Simulation summary

At the ωB97X-D3(BJ) level, the transition state for conversion of SiHCl<sub>2</sub>OH and H<sub>2</sub>O into SiHCl(OH)<sub>2</sub> and HCl by homogeneous vapor-phase protonolysis (on the S = 0 spin surface) shows a bond-breaking Si···Cl distance of 2.56 Å, a MBO(Si–Cl) for the breaking bond of 0.52, a bond-breaking H···O distance of 1.04 Å, a MBO(H–O) for the breaking bond of 0.73, a distance between the Si and O atoms of the bond being made of 1.80 Å and a Mayer bond order of the forming Si-O bond of 0.77.